{"compound": "AuGeAs2", "space_group": "C2/m", "system": "+1.5% biaxial strain in the (010) plane", "method": "PBEsol", "cell volume per atom [Å³ per atom]": 20}
{"compound": "ZnPbSrO2ICl", "space_group": "Cm", "method": "HISS+SOC", "computed direct gap E_g,dir [eV]": 3.917, "harmonic mean of the directional hole effective masses [m_0]": 0.839}
{"compound": "NbAuAl", "space_group": "P-6m2", "system": "on the lattice of HfAuAl", "method": "LDA", "density of states within about 0.2 eV of the Fermi energy [states/eV per atom]": 0.596, "average Fermi velocity [10⁵ m/s]": 2.637}
{"compound": "ordered GaSe0.5S0.5", "space_group": "P2/m", "method": "GW (G0W0@r2SCAN)", "computed direct gap E_g,dir [eV]": 2.649}